First-principles data

Within PBEsol+U, MgNb2O6 (space group C2/m) (remark: doubtful) is found to have a mean electron mass of 1.58 electron masses. HfInSn (space group No. 63) was studied in r²SCAN, where its volume equals 22.2 Å³ per atom. Cr2WRh9 (space group P-3m1) was studied in HSE (remark: doubtful), where its volume equals 13.7 Å³ per atom. Within r²SCAN+SOC, YPt3Ga4 (space group P4/mmm) is found to have an energy of formation of -0.84 eV per atom. kotulskite (PdTe) (space group P63/mmc) (+1% biaxial strain in the (0001) plane, other dimensions held) was studied in PET-OMat-S (machine-learned potential) (remark: without LO-TO splitting), where its top optical phonon equals 167 cm⁻¹. Within HSE, Ta2MoN3 (space group R32) (-1% uniaxial strain along [0001]) is found to have a theoretical band gap of 0.00 eV. Within r²SCAN, MoRh2Si (space group No. 123) is found to have a lattice constant a of 2.777 Å, a lattice constant c of 7.022 Å, a density of 10.11 g/cm³, a mean distance to the nearest neighbour of 2.529 Å and a mean distance from Rh to its 13 nearest neighbours of 2.705 Å. NaInTe2 (space group No. 164) was studied in PET-OMat-S (machine-learned potential), where its elastic constant C44 equals 9.15 GPa, its Poisson's ratio (Hill average) equals 0.332, its longitudinal speed of sound in a polycrystal equals 2.810 km/s, its transverse speed of sound in a polycrystal equals 1.411 km/s and its elastic Debye temperature equals 149.6 K.